Simulation summary

Task: estimate the HSE06 result for trigonal V3S4Se2 (P-3m1, trigonal).
Answer: largest spin moment on one atom 1.367 μB

Q: What does PBE+U give for hexagonal Gd3ZnAlS7 (P63, hexagonal)?
A: The largest spin moment on one atom is 6.860 μB.

Task: estimate the PBE+U result for monoclinic Ag2NiSiO4 (Pc, monoclinic).
Answer: largest spin moment on one atom 1.800 μB

Q: What does r2SCAN give for rhombohedral KVS2 (R3m, rhombohedral)?
A: The largest spin moment on one atom is 1.877 μB.